Simulation summary

With DFT-r2SCAN, we obtain for AlInSb2 (P-4m2) a rms displacement along one axis (Al, 0 K) of 5.5 pm, a rms displacement along one axis (Al, 300 K) of 11.1 pm, a rms displacement along one axis (In, 0 K) of 4.3 pm, a rms displacement along one axis (In, 300 K) of 11.7 pm, a rms displacement along one axis (Sb, 0 K) of 4.0 pm and a rms displacement along one axis (Sb, 300 K) of 10.6 pm. With DFT-r2SCAN, we obtain for IO2PbSb (Cmcm) a rms displacement along one axis (Pb, 0 K) of 3.8 pm and a rms displacement along one axis (Pb, 300 K) of 11.5 pm.